Q: What does transition-state theory on ωB97M-V//r²SCAN+rVV10 give for the reaction O-H* + HfCl4 → O-HfCl3* + HCl at a full inhibitor layer of trimethoxy(phenyl)silane (bound by SiPh(OMe)3 + H* → SiC8H11O2* + CH4O; 2.1 per nm²) on a-SiO$_2$ with a surface OH coverage of 4.1 per nm² (1.45 nm² cell, gas at 10 Pa) (remark: not checked against measurements; one patch of a glass that a learned potential made; the slab has a lower form; with estimated vibrations)?
A: The Arrhenius activation energy at 250 °C, relative to the adsorbed state is 0.85 eV, the log10(k/s⁻¹) from the adsorbed state at 250 °C is 4.9, the log10 k$_r$ (reverse reaction, k$_r$ in s⁻¹) at 250 °C is 8.9, the E$_a$ for desorption of the gaseous product (Arrhenius, 250 °C) is 0.29 eV, the base-10 logarithm of the product desorption rate constant in s⁻¹ at 250 °C is 12.9 and the log10 of the reaction probability at 250 °C is 0.0.